Crystal	Symmetry	System	Functional	Remark	Smallest-magnitude principal value of the ⁶⁹Ga hyperfine tensor [MHz]	Intermediate-magnitude principal value of the ⁶⁹Ga hyperfine tensor [MHz]	⁶⁹Ga A-tensor eigenvalue of largest magnitude [MHz]
β-Ga2O3	C2/m	Al on Ga's site next to Li on Ga's site, charge -1, spin 1/2, on the Ga site with 4 O at a mean 1.84 Å and the Ga site with 6 O at a mean 2.00 Å, about C1 symmetry, nucleus: Ga with 6 O at 1.93 to 2.09 Å, 2.01 Å from the atom with the most spin	HSE06	the isotropic part lacks core polarization	-66.3	-66.6	-69.1
zinc-blende GaP	F-43m	Mg on Ga's site next to interstitial H, charge -1, spin 1/2, about Cs symmetry, nucleus: Ga with 4 P at 2.37 to 2.49 Å, with the most spin	HSE06	this charge is never the stable one; the isotropic part lacks core polarization	1489	1494	1635
rutile TiO2	P42/mnm	Al on Ti's site next to Ga on Ti's site, charge -1, spin 1/2, about C1 symmetry, nucleus: Ga with 6 O at 1.94 to 2.06 Å, part of the defect, 2.06 Å from the atom with the most spin	HSE06	this charge is never the stable one; the isotropic part lacks core polarization	-50.3	-50.7	-53.0
wurtzite gallium nitride	-	pair made of interstitial fluorine and a substitutional germanium impurity at the gallium site, charge +1, spin 1/2, about C1 symmetry, nucleus: Ga with 4 N at 1.95 to 1.97 Å, 2.65 Å from the atom with the most spin	HSE06	this charge is never the stable one; the isotropic part lacks core polarization	-32.3	-34.4	-35.5
zinc-blende gallium arsenide	F-43m	substitutional platinum impurity at the gallium site, charge -2, spin 1/2, about Cs symmetry, nucleus: Ga with 4 As at 2.43 to 2.47 Å, 3.84 Å from the atom with the most spin, mean of 2 alike	HSE06	the isotropic part lacks core polarization	119	122	137
m-zirconium dioxide	-	pair made of a substitutional niobium impurity at the zirconium site and a substitutional gallium impurity at the zirconium site, charge +1, spin 1/2, about C1 symmetry, nucleus: Ga with 6 O at 1.91 to 2.15 Å, part of the defect, 2.15 Å from the atom with the most spin	HSE06	a lower, rearranged state exists; the isotropic part lacks core polarization	-42.0	-42.7	-44.6
rock-salt magnesium oxide	-	pair made of a substitutional sodium impurity at the magnesium site and a substitutional gallium impurity at the magnesium site, charge -1, spin 1/2, about C2v symmetry, nucleus: Ga with 6 O at 2.08 to 2.29 Å, part of the defect and with the most spin	HSE06	this charge is never the stable one; the isotropic part lacks core polarization	8069	8070	8086